First-principles data

At the CCSD(T)//ωB97X-D3(BJ) level, the gas-phase dissociative electron attachment e⁻ + ZnMeI → ZnMe + I⁻ (remark: not checked against measurements) shows a thermochemical threshold at 0 K of 0.56 eV.

According to PBE0-D3(BJ)//ωB97X-D3(BJ), the dissociative (e,2e) reaction of gas-phase CrO2(NH2)2 leading to neutral CrO(NH2)2 and the O⁺ ion (remark: not checked against measurements; the double hybrid and the other functionals disagree; a structure keeps a stray imaginary mode) has a thermochemical threshold at 0 K of 18.22 eV.

According to B2GP-PLYP-D3(BJ)//ωB97X-D3(BJ), the gas-phase dissociative electron attachment e⁻ + GaHMe → GaH⁻ + CH3 (remark: not checked against measurements) has a thermochemical threshold at 0 K of 1.39 eV.

According to PBE0-D3(BJ)//ωB97X-D3(BJ), the gas-phase dissociative ionization e⁻ + SbH2Me → SbHMe + H⁺ + 2 e⁻ (remark: not checked against measurements) has a thermochemical threshold at 0 K of 16.35 eV.